At the DFT-r2SCAN level, C11b WSi₂ with Mo substituted on Si sites at the (114)[11̄0] symmetric tilt grain boundary (on the most open Si site of the GB, 1 solute/0.82 nm²) (remark: not checked against measurements; the solute relaxes over 1 Å off that site) shows a bulk-to-segregation-site energy difference for the solute, substitutional in bulk WSi₂ as reference (negative = exothermic segregation) of -2.71 eV.